Simulation summary

| compound | case | method | remark | result |
|---|---|---|---|---|
| H-terminated Ge(100)-(2×1) with one H per dimer atom | reaction Ge-H* + ZrCp(NMe2)3 → Ge-NMe2* + ZrH(C5H5)(NMe2)2 (ligand's swap with surface hydrogen), 1.28 nm² supercell | transition-state theory on HSE06-D3(BJ)//r²SCAN+rVV10 | not checked against measurements; a lower path may exist; the products lie above the transition state | log10 of the rate coefficient in s⁻¹ for crossing the barrier out of the adsorbed state at 100 °C -1.0; log10 of the rate coefficient in s⁻¹ for crossing the barrier out of the adsorbed state at 200 °C 1.6; log10 of the rate coefficient in s⁻¹ for crossing the barrier out of the adsorbed state at 300 °C 3.4; log10 of the rate coefficient in s⁻¹ for crossing the barrier out of the adsorbed state at 400 °C 4.6 |
| SiO₂(101) surface (α-cristobalite) bearing 4.9 OH/nm² as single silanols | reaction O-H* + CrO2Cl2 → O-CrO2Cl* + HCl (first ligand exchange), 1.63 nm² supercell | transition-state theory on r²SCAN+rVV10 | this method missed its lab check on barriers | log10 of the rate coefficient in s⁻¹ for crossing the barrier out of the adsorbed state at 300 °C 5.9; log10 of the rate coefficient in s⁻¹ for crossing the barrier out of the adsorbed state at 400 °C 6.8 |
| RuAl(110) with 6.0 Cl per nm² on its terrace | etch step *RuCl3 + *Cl → RuCl4(g) (the Ru is an adatom, and takes Cl from the terrace), 1.00 nm² cell | transition-state theory on RPBE//r²SCAN+rVV10 | not checked against measurements; its electronic state is in doubt; r2SCAN+rVV10's magnetism here may be an artefact; the products lie above the transition state; the saddle may be that of another motion | log10 of the rate coefficient for barrier crossing in s⁻¹ at 25 °C 6.4; log10 of the rate coefficient for barrier crossing in s⁻¹ at 250 °C 8.9; log10 of the rate coefficient for barrier crossing in s⁻¹ at 600 °C 10.3 |
| 2×2 Al adatom structure of clean AlN(0001̄) | reaction B(C2H5)3(g) → B(C2H5)2* + C2H5* (dissociative adsorption; B(C2H5)2 goes to the N rest atom and C2H5 to the Al adatom) at an adatom and the nearest rest atom (bare Al and bare N), 1.00 nm² supercell | transition-state theory on r²SCAN+rVV10 | this method missed its lab check on barriers | log10 of the rate coefficient in s⁻¹ for crossing the barrier out of the adsorbed state at 1100 °C 11.6; log10 of the rate coefficient in s⁻¹ for crossing the barrier out of the adsorbed state at 1350 °C 11.9; log10 of the rate coefficient in s⁻¹ for crossing the barrier out of the adsorbed state at 1600 °C 12.1 |
| Ni(111) with its terrace covered by 1.2 Br per nm² | etch step *Ni + *Br → NiBr(g) (the Ni is an adatom, and takes Br from the terrace), 0.83 nm² supercell | transition-state theory on RPBE//r²SCAN+rVV10 | not checked against measurements; the products lie above the transition state | log10 of the rate coefficient for barrier crossing in s⁻¹ at 25 °C 10.1; log10 of the rate coefficient for barrier crossing in s⁻¹ at 250 °C 11.3; log10 of the rate coefficient for barrier crossing in s⁻¹ at 600 °C 11.9 |
| hydroxylated wurtzite ZnO (101̄0) with terminal OH, bridging OH and H₂O densities of 3.0, 3.0 and 3.0 nm⁻² respectively | reaction O-H* + MgCp2 → O-Mg(C5H5)* + CpH (first ligand exchange), 1.34 nm² supercell | transition-state theory on HSE06-D3(BJ)//r²SCAN+rVV10 | r2SCAN+rVV10 missed its lab check on barriers; a higher saddle may lie on the way; other bonds change too | log10 of the rate coefficient in s⁻¹ for crossing the barrier out of the adsorbed state at 100 °C 7.1; log10 of the rate coefficient in s⁻¹ for crossing the barrier out of the adsorbed state at 200 °C 8.4; log10 of the rate coefficient in s⁻¹ for crossing the barrier out of the adsorbed state at 300 °C 9.2; log10 of the rate coefficient in s⁻¹ for crossing the barrier out of the adsorbed state at 400 °C 9.8 |
| bare Rh(111) | reaction WF5* → WF4* + F* (further dissociation; following WF6 → WF5* + F*; the grafted W is bonded to three Rh of the surface), 0.99 nm² cell | transition-state theory on RPBE//r²SCAN+rVV10 | not checked against measurements; its electronic state is in doubt; r2SCAN+rVV10's magnetism here may be an artefact | log10 of the rate coefficient for crossing the barrier, in s⁻¹, at 100 °C 5.8; log10 of the rate coefficient for crossing the barrier, in s⁻¹, at 200 °C 7.3; log10 of the rate coefficient for crossing the barrier, in s⁻¹, at 300 °C 8.2; log10 of the rate coefficient for crossing the barrier, in s⁻¹, at 400 °C 8.9 |
| clean Al(111) | reaction TiCl3* → TiCl2* + Cl* (further dissociation; following TiCl4 → TiCl3* + Cl*; the grafted Ti is bonded to three Al of the surface), 1.10 nm² supercell | transition-state theory on RPBE//r²SCAN+rVV10 | not checked against measurements; a lower path may exist | decadic logarithm of the kinetic constant in 1/s from the starting configuration of the reaction path at 100 °C 6.2; decadic logarithm of the kinetic constant in 1/s from the starting configuration of the reaction path at 200 °C 7.6; decadic logarithm of the kinetic constant in 1/s from the starting configuration of the reaction path at 300 °C 8.4; decadic logarithm of the kinetic constant in 1/s from the starting configuration of the reaction path at 400 °C 9.1 |
| β-Si3N4(0001) with 6.0 NH2 and 6.0 NH per nm² | reaction B-N-H* + BCl3 → B-N-BCl2* + HCl (next cycle's ligand exchange; following N-H* + BCl3 → N-BCl2* + HCl and then N-BCl2* + NH3 → N-BCl(NH2)* + HCl and then N-BCl(NH2)* + NH3 → N-B(NH2)2* + HCl; the grafted B is bonded to one NH of the surface), 1.50 nm² cell | transition-state theory on r²SCAN+rVV10 | this method missed its lab check on barriers; the products lie above the transition state | common logarithm of the rate coefficient in s⁻¹ for reaction from the adsorbed state at T = 100 °C 9.9; common logarithm of the rate coefficient in s⁻¹ for reaction from the adsorbed state at T = 200 °C 10.5; common logarithm of the rate coefficient in s⁻¹ for reaction from the adsorbed state at T = 300 °C 10.9; common logarithm of the rate coefficient in s⁻¹ for reaction from the adsorbed state at T = 400 °C 11.2 |
| hydroxylated β-Ga₂O₃ substrate, (010) face, OH site density 5.8 nm^-2 (terminal) and 5.8 nm^-2 (bridging) | reaction O-In(acac)2* + H2O → O-In(OH)(acac)* + Hacac (co-reactant's ligand exchange; following O-H* + In(acac)3 → O-In(acac)2* + Hacac; the grafted In is bonded to one O and two OH of the surface), 1.37 nm² supercell | transition-state theory on r²SCAN+rVV10 | this method missed its lab check on barriers; a higher saddle may lie on the way; a lower path may exist; the barrier may be largely the molecule's release from another site; the reference surface relaxed to a lower form | log10 of the rate coefficient in s⁻¹ for crossing the barrier out of the adsorbed state at 400 °C 1.1 |
| hydroxylated α-Al₂O₃(0001) with 15.3 bridging OH/nm² | reaction O-Co(C5H5)* + H2O → O-Co(OH)* + CpH (co-reactant's ligand exchange; following O-H* + CoCp2 → O-Co(C5H5)* + CpH; the grafted Co is bonded to one O and two OH of the surface), 1.37 nm² supercell | transition-state theory on ωB97M-V//r²SCAN+rVV10 | r2SCAN+rVV10 missed its lab check on barriers; a higher saddle may lie on the way; the products lie above the transition state; the reference surface isn't in its lowest form; the reference surface relaxed to a lower form; the surface rearranged as it relaxed | log10 of the rate coefficient in s⁻¹ for crossing the barrier out of the adsorbed state at 300 °C 1.2; log10 of the rate coefficient in s⁻¹ for crossing the barrier out of the adsorbed state at 400 °C 2.9 |
| bare 4H-SiC(112̄0) | etch step CCl4(g) → CCl3 (on 1 Si) + Cl (on 1 Si), where the CCl3 is held only through its Cl, with no bond from its C to the surface (CCl4 breaking its C-Cl bond), 1.07 nm² supercell | transition-state theory on HSE06-D3(BJ)//r²SCAN+rVV10 | not checked against measurements | log10 of the unimolecular rate constant in s⁻¹ at 25 °C, adsorbed state to transition state 8.9; log10 of the unimolecular rate constant in s⁻¹ at 250 °C, adsorbed state to transition state 10.6; log10 of the unimolecular rate constant in s⁻¹ at 600 °C, adsorbed state to transition state 11.5 |
| otherwise clean Ge(111)-2×2 with adatoms | reaction H* + H* → H2(g) (recombinative desorption) at an adatom and the nearest rest atom (Ge-H and Sn-H), 1.66 nm² supercell | transition-state theory on RPBE//r²SCAN+rVV10 | r2SCAN+rVV10 missed its lab check on barriers | log10 of the rate coefficient for crossing the barrier, in s⁻¹, at 300 °C 4.5; log10 of the rate coefficient for crossing the barrier, in s⁻¹, at 400 °C 5.8; log10 of the rate coefficient for crossing the barrier, in s⁻¹, at 500 °C 6.7 |
| amorphous Si₂N₂O with 1.7 × 10¹⁴ NH₂/cm², 3.4 × 10¹⁴ OH/cm² and 3.4 × 10¹⁴ NH/cm² | etch step (*N)(*O)2Si(NH2) + HCl(g) → (*O)2SiCl(NH2) + *NH (HCl breaking the Si-N back bond), Si site with initial bond lengths Si-O 1.63, 1.64 Å and Si-N 1.71, 1.72 Å, breaking the 1.72 Å bond, 1.18 nm² cell | transition-state theory on rev-vdW-DF2//r²SCAN+rVV10 | r2SCAN+rVV10 missed its lab check on barriers; a proton is already shared or passed in the adsorbed state; its edge-sharing tetrahedra may be unusually reactive; one patch of a glass that a learned potential made; one site of one small amorphous model; the surface is metastable, as it has a lower form | common logarithm of the rate coefficient in s⁻¹ for crossing the barrier from the adsorbed state at 25 °C -7.7; common logarithm of the rate coefficient in s⁻¹ for crossing the barrier from the adsorbed state at 250 °C 1.2; common logarithm of the rate coefficient in s⁻¹ for crossing the barrier from the adsorbed state at 600 °C 6.0 |
| bare TiN film surface, (100) orientation | reaction BCl3 → BCl2* + Cl* (dissociative adsorption), 1.16 nm² supercell | transition-state theory on rev-vdW-DF2//r²SCAN+rVV10 | r2SCAN+rVV10 missed its lab check on barriers | log10 of the rate coefficient in s⁻¹ for crossing the barrier out of the adsorbed state at 100 °C 11.0; log10 of the rate coefficient in s⁻¹ for crossing the barrier out of the adsorbed state at 200 °C 11.4; log10 of the rate coefficient in s⁻¹ for crossing the barrier out of the adsorbed state at 300 °C 11.7; log10 of the rate coefficient in s⁻¹ for crossing the barrier out of the adsorbed state at 400 °C 11.8 |
| otherwise bare GaAs(110) | reaction Al(CH3)2* → AlCH3* + CH3* (decomposition of an adsorbed fragment; the group's CH3 moves to a surface Ga atom that is bonded to its site, and its Al atom bonds to a surface As atom that is two bonds from its site) at two bonded surface atoms (Ga-CH3 and As-Al(CH3)2), 1.35 nm² supercell | transition-state theory on RPBE//r²SCAN+rVV10 | r2SCAN+rVV10 missed its lab check on barriers; the surface rearranged as it relaxed | decadic logarithm of the kinetic constant in 1/s from the starting configuration of the reaction path at 400 °C 7.9; decadic logarithm of the kinetic constant in 1/s from the starting configuration of the reaction path at 550 °C 8.7; decadic logarithm of the kinetic constant in 1/s from the starting configuration of the reaction path at 700 °C 9.2 |
| otherwise H-covered diamond(110) | reaction CH3* → CH2* + H* (decomposition of an adsorbed fragment; the group's H moves to a surface C atom that is bonded to its site) at two bonded surface atoms (C-CH3 and bare C), cell area 1.07 nm² | transition-state theory on HSE06-D3(BJ)//r²SCAN+rVV10 with a ωB97M-V cluster correction | r2SCAN+rVV10 missed its lab check on barriers | log_10 of the elementary rate constant k in s⁻¹ for passage over the barrier at T = 700 °C 4.6; log_10 of the elementary rate constant k in s⁻¹ for passage over the barrier at T = 900 °C 6.1; log_10 of the elementary rate constant k in s⁻¹ for passage over the barrier at T = 1100 °C 7.1 |
| H-terminated Si(100)-(2×1) with one H per dimer atom | reaction Si-H* + SiH3(NSi2H6) → Si-NSi2H6* + SiH4 (ligand's swap with surface hydrogen), cell area 1.18 nm² | transition-state theory on HSE06-D3(BJ)//r²SCAN+rVV10 with a CCSD(T) cluster correction | not checked against measurements | common logarithm of the rate coefficient in s⁻¹ for reaction from the adsorbed state at T = 300 °C -4.7; common logarithm of the rate coefficient in s⁻¹ for reaction from the adsorbed state at T = 400 °C -2.4 |
| bare Ta(110) | reaction NH2* → NH* + H* (ligand's decomposition on a metal; following NH3 → NH2* + H), 1.23 nm² cell | transition-state theory on r²SCAN+rVV10 | not checked against measurements | log10 of the rate coefficient for crossing the barrier, in s⁻¹, at 100 °C 11.5; log10 of the rate coefficient for crossing the barrier, in s⁻¹, at 200 °C 11.7; log10 of the rate coefficient for crossing the barrier, in s⁻¹, at 300 °C 11.7; log10 of the rate coefficient for crossing the barrier, in s⁻¹, at 400 °C 11.8 |
| hydroxylated anatase-phase TiO₂ (001), terminal OH site density 4.7 per nm² | reaction OH* + phenol → OPh* + H2O (surface group's replacement), 1.28 nm² supercell | transition-state theory on r²SCAN+rVV10 | not checked against measurements; the products lie above the transition state | log10 of the rate coefficient in s⁻¹ for crossing the barrier out of the adsorbed state at 400 °C 9.4 |
| hydroxylated monoclinic HfO2(-111), with 2.3 terminal OH and 2.3 bridging OH per nm² | reaction O-H* + MoCl5 → O-MoCl4* + HCl (first ligand exchange), 1.31 nm² cell | transition-state theory on rev-vdW-DF2//r²SCAN+rVV10 | r2SCAN+rVV10 missed its lab check on barriers; a higher saddle may lie on the way; a lower path may exist; other bonds change too | log10 of the rate coefficient in s⁻¹ for crossing the barrier out of the adsorbed state at 100 °C -1.1; log10 of the rate coefficient in s⁻¹ for crossing the barrier out of the adsorbed state at 200 °C 2.0; log10 of the rate coefficient in s⁻¹ for crossing the barrier out of the adsorbed state at 300 °C 4.0; log10 of the rate coefficient in s⁻¹ for crossing the barrier out of the adsorbed state at 400 °C 5.5 |